At the HISS level, the N_2O≡Si• dangling bond with added S, near the Si4O5N2/Si(001) interface (4.1 angstroms inside the Si4O5N2 (amorphous) from interface 1) (remark: one site in one model; the site was built around H, so may be tight; a lower structure may be missing; the passivant also bonds to other atoms; not checked against measurements) shows an energy gain on capture of a free S atom (positive if bound) without change of the charge state -1 of 3.28 eV, a binding energy E_b with respect to a free S atom (E_F at Si mid-gap, E_b > 0 if bound) of 2.30 eV and an energy required to remove S as a free atom with E_F at the bottom of the Si conduction band of 3.01 eV.